Computed values

Compound; Case; Method; Result
Hf4ZrS10; As substituting for S (site 3 of 3) in a sheet, 5% As; PBEsol; "height between the outermost atoms 3.162 Å; mean distance from the doped site to its 3 nearest neighbours 2.671 Å; change in area per atom -0.490 %"
WSSe; neutral sulfur vacancy in a sheet, supercell size: 36 atoms; r2SCAN; "height between the outermost atoms 3.344 Å; mean outward shift of the defect site's first shell of neighbours -0.030 Å; largest shift of a host atom 0.097 Å"
ordered GeAs0.5P0.5; silicon replacing arsenic (site 3 of 3) in a sheet, 11.1% Si-doped; PBE; "height between the outermost atoms 5.040 Å; mean distance from the doped site to its 3 nearest neighbours 2.399 Å; change in area per atom 0.583 %"
C; B substituting for C in a sheet, 12.5% B; PBE; "height between the outermost atoms 0.000 Å; mean distance from the doped site to its 3 nearest neighbours 1.495 Å; change in area per atom 4.343 %"
Bi2InSbTe6; neutral tellurium vacancy (site 4 of 6) in a sheet, supercell size: 20 atoms; PBEsol; "height between the outermost atoms 7.365 Å; mean outward shift of the defect site's first shell of neighbours -0.120 Å; largest shift of a host atom 0.369 Å"
Hf2ZrSeS5; neutral sulfur vacancy (site 1 of 3) in a sheet, supercell size: 36 atoms; PBEsol; "height between the outermost atoms 3.289 Å; mean outward shift of the defect site's first shell of neighbours 0.393 Å; largest shift of a host atom 0.399 Å"
WO2F2; neutral O vacancy in a sheet, 20-atom cell; PBEsol; "height between the outermost atoms 4.026 Å; largest shift of a host atom 2.321 Å"
GeBi2Te4; neutral Bi-on-Ge antisite in a sheet, under +3% of biaxial strain in its plane, 28-atom cell; PBE; "height between the outermost atoms 11.10 Å; mean outward shift of the defect site's first shell of neighbours 0.195 Å; largest shift of a host atom 0.195 Å"
BiMoN3; carbon replacing nitrogen (1-fold site) in a sheet, 16.7% C-doped; PBE; "height between the outermost atoms 3.556 Å; mean distance from the doped site to its nearest neighbour 1.764 Å; change in area per atom -0.073 %"
GeSSe; neutral germanium vacancy in a sheet, in-plane strain εxx = εyy = -1%, 36 atoms per cell; PBEsol; "height between the outermost atoms 3.509 Å; mean outward shift of the defect site's first shell of neighbours -0.124 Å; largest shift of a host atom 0.806 Å"
BiSb3Se3Te3; neutral selenium-on-antimony antisite defect (next to 3 Se and 3 Te) in a sheet, supercell size: 20 atoms; PBEsol; "height between the outermost atoms 7.556 Å; mean outward shift of the defect site's first shell of neighbours 0.052 Å; largest shift of a host atom 0.822 Å"
Sn4SSe7; neutral S-on-Se antisite (site 4 of 7) in a sheet, 36-atom cell; PBE; "height between the outermost atoms 3.289 Å; mean outward shift of the defect site's first shell of neighbours -0.008 Å; largest shift of a host atom 0.033 Å"
ordered Al0.5In0.25Ga0.25Se; neutral selenium vacancy (next to 2 Al and 1 Ga) in a sheet, supercell size: 32 atoms; PBE; "height between the outermost atoms 5.321 Å; mean outward shift of the defect site's first shell of neighbours -0.179 Å; largest shift of a host atom 0.429 Å"
TiSn3S7Se; neutral Sn vacancy (next to 5 S and 1 Se) in a sheet, 36-atom cell; r2SCAN; "height between the outermost atoms 3.485 Å; mean outward shift of the defect site's first shell of neighbours -0.028 Å; largest shift of a host atom 1.157 Å"
TaS2; Nb substituting for Ta in a sheet, 14.3% Nb; PBEsol; "height between the outermost atoms 3.152 Å; mean distance from the doped site to its 6 nearest neighbours 2.489 Å; change in area per atom 0.226 %"
Ti3SnSe8; neutral tin-on-selenium antisite defect (next to 1 Sn and 2 Ti) in a sheet, supercell size: 36 atoms; PBEsol; "height between the outermost atoms 4.019 Å; mean outward shift of the defect site's first shell of neighbours 0.066 Å; largest shift of a host atom 0.561 Å"